DFT results

Formula, Case, Functional, Remark, Result
Cl_O in amorphous In-Ga-Zn-O (In:Ga:Zn = 10:1:1), "O site originally coordinated by four In atoms at 2.15, 2.15, 2.21 and 2.21 Å", r²SCAN, a learned potential made the glass; not checked against measurements; one site in one model, "energy change on filling the oxygen vacancy from ½Cl2 (charge 0 before and +1 after, Fermi level at the conduction band edge, negative if favourable) -1.55 eV; energy change on filling the oxygen vacancy from ½Cl2 (charge +2 before and +1 after, Fermi level at the conduction band edge, negative if favourable) -1.45 eV"
gaseous FeCpMe(CO)⁺, "quartet, cation of: carbonyl(cyclopentadienyl)(methyl)iron", ωB97X-D3(BJ), a ground state's spin is unsure, zero-point energy 3.480 eV
InGaZnO4 in the amorphous phase, "Zn atom (bonded to 4 O; 3.88 Å from the defect) at interstitial H (charge +1; as a hydroxyl; nearest metals Zn at 2.2 Å, Ga at 2.4 Å, In at 2.7 Å, Ga at 2.8 Å and In at 2.9 Å)", HSE06 on r²SCAN geometries, such values missed their lab check; a learned potential made the glass, ⁶⁷Zn C_Q -19.1 MHz
elementary step Al(CH3)I2* + * → AlI2* + CH3* on Mo(111), -, harmonic transition-state theory on optB88-vdW//rev-vdW-DF2, the same calculation in rev-vdW-DF2 missed its lab check on barriers, "log10(k_f/s⁻¹) at 200 °C 7.0; log10(k_f/s⁻¹) at 300 °C 8.0; log10(k_f/s⁻¹) at 400 °C 8.6; log10 of the reverse rate coefficient in s⁻¹ per surface site at 300 °C, for unit coverages of the reacting species 8.1; log10 of the probability of reaction per surface impingement from the gas at 300 °C 0.0"